DFT results

Y₂Ru₅Ga₉ (I4/mmm) by r²SCAN => mass density 8.64 g cm⁻³, E_hull (compound itself excluded from the hull) -32 meV atom⁻¹, cohesive energy Ec 4.65 eV per atom, electronic density of states at the Fermi level N(EF) 0.18 per eV per atom
LiY₂₇B₅₃ (P6̄m2) by GGA-PBEsol => V/N 11.9 Å³ per atom
Ti₅P₃(0 1 1) (Pnma) by r²SCAN => workfunction 4.01 eV
LuCrO3 (Pnma) by r2SCAN+U => formation energy per atom -3.19 eV per atom